compound; case; functional; remark; result
a-InGaZnO (In:Ga:Zn = 1:4:1); "O atom (neighbours Ga at 1.83 Å (which has 4 O), Ga at 1.85 Å (4 O), In at 2.24 Å (5 O); 2.34 Å from the defect) at an O vacancy (charge +2; the missing O was bonded to 2 Ga and 1 Zn; nearest metals Ga at 2.1 Å, Ga at 2.4 Å, Ga at 2.8 Å, Ga at 3.0 Å and Zn at 3.2 Å), broadening = 1 eV, energy calibrated to expt. ZnO peak"; LAK with a full core hole on r2SCAN geometries; "such values missed their lab check; a learned potential made the glass"; "photon energy at which the O K-edge absorption cross section first reaches 0.25 Mb 532.28 eV; normalized first moment of the O K-edge XAS spectrum over 528–548 eV 538.25 eV; oxygen K-edge absorption peak energy (1st of 2 peaks) 533.4 eV; photon energy of O K-edge absorption peak 2 of 2 537.6 eV"
InGaZnO4 quenched into the amorphous state at 270 K ps⁻¹; O atom (neighbours In at 2.18 Å (which has 5 O), In at 2.22 Å (5 O), In at 2.26 Å (6 O), In at 2.27 Å (5 O)), sample 8, generated by quenching, no defect introduced, smeared by 1 eV, energy axis anchored to the peak position measured for ZnO; LAK with a full core hole on r2SCAN geometries; "such values missed their lab check; a learned potential made the glass"; "photon energy at which the O K-edge absorption cross section first reaches 0.25 Mb 531.30 eV; normalized first moment of the O K-edge XAS spectrum over 528–548 eV 538.06 eV; oxygen K-edge absorption peak energy (1st of 3 peaks) 533.1 eV; photon energy of O K-edge absorption peak 2 of 3 537.2 eV; O K-edge XAS peak energy E_peak (3rd of 3) 547.3 eV"